At the vdW-DF2 level, the (100) face of SrGaN (P4/nmm) (13.2 Å film) shows a WF of 3.17 eV.

According to HSE06, the (100) face of HgP2 (Pna2_1) (4.9 Å film) has a calculated direct band gap of 2.097 eV.

According to r2SCAN, the (100) face of Fe2TlS2 (I4/mmm) (7.3 Å film) has a γ_surf of 0.85 J/m^2.

At the r2SCAN level, Ir2Al8Ge (C2/m) shows a ΔE_f of -0.49 eV/atom.